{"compound": "SrPbRu₂O₆", "space_group": "I-42m", "method": "GGA-PBEsol", "remark": "doubtful: the cell and its end members may not have kept one structure", "formation energy referenced to the I4/mcm phases of SrRuO₃ and PbRuO₃ [meV/atom]": 0.534}